Calculated properties

The (111) surface of Pt [Fm-3m] (9.2 Å film) was studied in PET-OMAD-S (machine-learned potential), where its surface energy equals 1.60 J/m². When Pt (Fm-3m) is measured, the mean surface energy is 2.28 J/m² (solid at melting point). an orthorhombic TiNbSi4(110) slab [F222] (6.2 Å slab) was studied in GGA-PBEsol, where its surface energy equals 2.69 J/m². The (110) surface of LiRuIn2 [Fm-3m] (9.1 Å film) was studied in r²SCAN (remark: doubtful: it includes the strain energy of another functional's geometry), where its surface energy equals 0.98 J/m². Within r²SCAN, an orthorhombic WMoO5(010) slab [Amm2] (5.6 Å slab) (remark: doubtful: it includes the strain energy of another functional's geometry) is found to have a surface energy of 0.83 J/m². A (100)-oriented surface of tetragonal Ca2CuO2Cl2 (calcium copper oxychloride) [I4/mmm] (5.7 Å slab) was studied in MACE-MPA-0 (machine-learned potential), where its surface energy equals 0.89 J/m². Within GGA-PBEsol, the (11-20) surface of Al2BAs3 [P3m1] (5.7 Å film) is found to have a surface energy of 0.59 J/m². an orthorhombic ordered Ga0.25Al0.75N(100) slab [Pmn2_1] (7.8 Å slab) was studied in GGA-PBE (remark: doubtful: it includes the strain energy of another functional's geometry), where its surface energy equals 2.14 J/m². an orthorhombic ordered TaGa0.5Al0.5(110) slab [Pmmm] (7.0 Å slab) was studied in SevenNet-0 (machine-learned potential), where its surface energy equals 1.69 J/m². a hexagonal NbVN2(11-20) slab [P-6m2] (5.7 Å slab) was studied in GGA-PBE, where its surface energy equals 2.72 J/m². Within MACE-MPA-0 (machine-learned potential), the (110) surface of Fe2CoAu [Pmmm] (6.4 Å film) is found to have a surface energy of 1.40 J/m². Within r²SCAN, a rhombohedral Y3AlN4(11-20) slab [R-3m] (6.7 Å slab) is found to have a surface energy of 1.79 J/m². a L10 NiPt(110) slab (9.5 Å slab) was studied in r²SCAN (remark: doubtful: it includes the strain energy of another functional's geometry), where its surface energy equals 2.25 J/m². a hexagonal HfSiC2(10-10) slab [P6_3mc] (8.8 Å slab) was studied in GGA-PBE, where its surface energy equals 1.52 J/m². a cubic strontium fluoride(110) slab (8.2 Å slab) was studied in GGA-PBEsol, where its surface energy equals 0.57 J/m². In experiments on SrF2 (fluorite, Fm-3m), the surface energy is 0.356 J/m² (controlled cleavage). Within MACE-MPA-0 (machine-learned potential), an orthorhombic ordered Mg0.5Zn0.5O(100) slab [Pmn2_1] (5.0 Å slab) is found to have a surface energy of 1.16 J/m². Within GGA-PBEsol, an orthorhombic TiNbO4(100) slab [Cmmm] (13.2 Å slab) is found to have a surface energy of 0.74 J/m². The (111) surface of Rh [Fm-3m] (8.8 Å film) was studied in MEAM (force field), where its surface energy equals 2.60 J/m². an orthorhombic Ga2AlSb3(010) slab [Imm2] (6.5 Å slab) was studied in GGA-PBEsol, where its surface energy equals 0.57 J/m². an orthorhombic FeAlF5(100) slab [Immm] (5.4 Å slab) was studied in GGA-PBEsol, where its surface energy equals 0.76 J/m². Within GGA-PBE, a rhombohedral Al2NP(11-20) slab [R3m] (5.2 Å slab) is found to have a surface energy of 0.76 J/m². Within GGA-PBEsol, an orthorhombic In2AlAs3(100) slab [Imm2] (4.2 Å slab) is found to have a surface energy of 0.53 J/m². Within PET-OMAD-S (machine-learned potential), the (100) surface of TlSe-type TlInS2 [I4/mcm] (3.9 Å film) is found to have a surface energy of 0.21 J/m². Within SevenNet-0 (machine-learned potential), a trigonal ordered CdSe0.5Te0.5(11-20) slab [P3m1] (4.5 Å slab) is found to have a surface energy of 0.14 J/m². Within GGA-PBE, a NiAs-type nickel bismuthide(10-10) slab [P6_3/mmc] (10.9 Å slab) is found to have a surface energy of 0.67 J/m². a hexagonal ZrBeSi(11-20) slab [P6_3/mmc] (3.7 Å slab) was studied in WC (remark: doubtful: it includes the strain energy of another functional's geometry), where its surface energy equals 2.40 J/m². Within r²SCAN, a tetragonal ordered Sc0.5In0.5N(110) slab [P4/mmm] (9.1 Å slab) (remark: doubtful: it includes the strain energy of another functional's geometry) is found to have a surface energy of 1.08 J/m². a hexagonal tantalum disilicide(0001) slab (6.6 Å slab) was studied in vdW-DF-cx (remark: doubtful: it includes the strain energy of another functional's geometry), where its surface energy equals 2.74 J/m². Within r²SCAN, a FeSi-type ruthenium monosilicide(001) slab (9.5 Å slab) (remark: doubtful: it includes the strain energy of another functional's geometry) is found to have a surface energy of 2.29 J/m². an orthorhombic ordered MoGe0.5Si1.5(010) slab [Amm2] (4.6 Å slab) was studied in PW91 (remark: doubtful: it includes the strain energy of another functional's geometry), where its surface energy equals 1.90 J/m². Within GGA-PBE, a rhombohedral BeGeAs2(11-20) slab [R3m] (3.9 Å slab) is found to have a surface energy of 0.55 J/m². The (111) surface of vacancy-ordered double perovskite Rb2TeCl6 [Fm-3m] (18.3 Å film) was studied in LDA (remark: doubtful: it includes the strain energy of another functional's geometry), where its surface energy equals 0.15 J/m². Within LDA, a rutile tin dioxide(110) slab (13.5 Å slab) is found to have a surface energy of 1.33 J/m².